Calculated properties

## LaAsTe in Pnma, under biaxial strain of +3.6% in the (001) plane
PBEsol results
calculated E_gap: 0.0 eV